First-principles data

Cd2ZnS2Te(11-20) surface [P3m1], 4.1 Å thin film
functional: HSE06
computed E_gap: 3.15 eV

PdBiS [P213], neutral Pd-on-S antisite, 24-atom cell
functional: vdW-DF2
N(E) within ~0.4 eV of EF: 0.401 states/eV per atom

3R-NbS2
functional: r2SCAN+D3(BJ)
unit cell dimension a: 3.330 Å
c-axis length: 18.15 Å
ρ_calc: 4.490 g/cm³
average nearest-neighbor distance: 2.470 Å
mean Nb–neighbor distance (6 nearest neighbors): 2.470 Å
expt.: a = 3.33, c = 17.891 Å (rhombohedral), density = 4.4 g/cm³ (rhombohedral, 298 K)

Ru5AuGa6(001) surface [Immm], 19.1 Å thin film
functional: r²SCAN
N(E) within ~0.2 eV of EF: 0.499 states/eV per atom

Cs2MnF2Cl4 [I4/mmm], (100) surface, 6.9 Å film
functional: r²SCAN
surface energy σ: 0.11 J m-2

Y5SiSe5 [C2/m]
functional: PBEsol
θD from elastic constants: 321.6 K

Mn2CoSn(110) surface [F-43m], 4.2 Å thin film
functional: LDA
E_vac − EF: 4.33 eV

GaSeS [P1], selenium-site arsenic (3-fold site), As doping level: 25%
functional: PBEsol
unit cell dimension a: 3.650 Å
lattice constant b: 6.101 Å
c-axis length: 7.338 Å
⟨d⟩ from the doped site to its 3 NNs: 2.431 Å

Fe2Co3, (0001) film, about 8 Å thick ({111} on the underlying cubic axes), with Mn for the outermost Co
functional: r²SCAN
magnetic moment: 2.73 μ_B/atom

Ag2ZnIn2S5(010) surface [Cm], 7.9 Å thin film
functional: PBEsol
electron affinity: 4.55 eV

Ta4Nb3W [P4/mmm], neutral Ta vacancy (14-fold site), 32-atom cell, from the pure elements
functional: PBEsol
ΔEf: 3.97 eV

YAlSn2 [P4/mmm], neutral yttrium-on-tin antisite defect, cell size N_atoms = 32
functional: r²SCAN
N(E) within ~0.4 eV of EF: 0.470 states/eV per atom

SnSiGe2 [Cm], neutral tin-on-silicon antisite defect (site 2 of 4), 32-atom cell, chemical potentials of the pure elements
functional: LAK
remark: doubtful: it includes the strain energy of another functional's geometry
ΔEf: 0.40 eV

L12 Pd3Sn [Pm-3m], tin-site chromium, 1/8 substitution
functional: LDA
remark: doubtful: the moment doesn't fit the electron count, so bands are partly filled on this k-mesh
computed E_LUMO − E_HOMO: 0.000 eV

La2YO3 [P-3m1], neutral Y vacancy, 24-atom cell
functional: r²SCAN
average outward displacement of the defect's nearest neighbors: 0.252 Å
maximum host-atom displacement: 0.255 Å

YFBr2, neutral Br vacancy in a sheet, 36-atom cell, from the pure elements
functional: r2SCAN+rVV10
remark: doubtful: it includes the strain energy of another functional's geometry
ΔEf: 4.62 eV

ScRhCuAl(110) surface [F-43m], 13.1 Å thin film
functional: PBEsol
computed E_gap: 0.00 eV

AgNCO [P2_1/m], oxygen-site arsenic, 1/8 substitution
functional: r2SCAN+D3(BJ)
net spin magnetisation per cell: 1 μ_B
max. atomic spin moment ms: 0.131 μ_B

Ni3Bi2Se2 [I2_13], neutral nickel-on-selenium antisite defect, cell size N_atoms = 28
functional: HSEsol
N(E) within ~0.4 eV of EF: 0.300 states/eV per atom

Ru5Ni(10-10) surface [R32], 8.0 Å thin film
functional: HSE06
E_vac − EF: 4.46 eV

Mg19AlPd8Cu4 [Cm]
functional: HISS
N(E) within ~0.4 eV of EF: 0.275 states/eV per atom

α-OsP4 [P2_1/c], neutral phosphorus vacancy (next to 2 Os and 2 P), P-rich environment, 30 atoms per supercell
functional: r²SCAN
ΔEf: 3.56 eV

CuAg3Pb2Te6 [P1]
functional: r²SCAN
N(E) within ~0.4 eV of EF: 0.449 states/eV per atom
energy relative to the composition-weighted average of Cu2PbTe3 and Ag2PbTe3 in their Imm2 forms: -0.273 meV atom⁻¹

Y2Pt4ZnGa3 [C222], gallium-site germanium (8-fold site), 1/9 substitution
functional: PBEsol
unit cell dimension a: 5.724 Å
lattice constant b: 5.725 Å
c-axis length: 10.96 Å
⟨d⟩ from the doped site to its 8 NNs: 2.706 Å
relative change in volume per atom: 0.009 %

Rb3NbS2Te2 [Fmm2]
functional: PET-OMat-S (machine-learned potential)
isotropic shear modulus μ (Hill approximation): 5.19 GPa
Hill Young's modulus EH: 13.57 GPa
maximum zone-centre phonon frequency ω_max of the modelled cell: 432.8 1/cm
isotropic Poisson ratio (VRH): 0.306
aggregate compressional wave velocity VP: 2.330 km/s
vt (polycrystal): 1.231 km/s

Pb2Sn2MgCdSe6 [C2]
functional: PET-OMat-S (machine-learned potential)
volume: 26.9 Å³/atom

NaAg2BiBr6 [R3], sodium-site platinum, 1/4 substitution
functional: DD-r2SCANH
max. atomic spin moment ms: 0.741 μ_B

Ba3RuN3 [P6_3/m]
functional: r2SCAN+SOC
N(E) within ~0.4 eV of EF: 0.718 states/eV per atom

KBaBi, film with its surfaces parallel to the (11-20) planes, thickness ~12 Å, Au replacing the outermost K atoms
functional: r²SCAN
remark: doubtful
E_vac − EF: 3.10 eV

Cd4ZnSeTe4 [Cm], neutral Te vacancy (site 2 of 4), 30-atom cell, from the pure elements
functional: HSE06
remark: doubtful: it includes the strain energy of another functional's geometry
ΔEf: 2.86 eV

Ba3Ta2TiO9 [P-3m1]
functional: HSE06
N(E) within ~0.4 eV of EF: 0.186 states/eV per atom

Al5P3As2 [Cm]
functional: HISS
remark: doubtful
electron band mass: 0.31 m0